| Crystal | Space group | Functional | Result |
|---|---|---|---|
| ThYS₂ | P4/mmm | r2SCAN | density 7.13 g cm⁻³; ΔE vs. competing phases 36 meV per atom; E_coh 6.11 eV/atom; total density of states (TDOS) at EF 0.56 per eV per atom |
| ZnICl | I2₁2₁2₁ | r2SCAN | r2SCAN-BTE orientationally averaged lattice thermal conductivity at 300 K in the isotopically pure limit 0.48 W/(m K); four-phonon scattering fraction for heat-carrying modes at 300 K from the Boltzmann transport equation with r2SCAN 44 % |
| GePBr₇ | R3m | r2SCAN | high-frequency dielectric constant ε∞ (r2SCAN) 2.88 |
| AcAsS | P4mm | r2SCAN+D4 | zero-field NQR frequency ν_NQR of ⁷⁵As 124.1 MHz |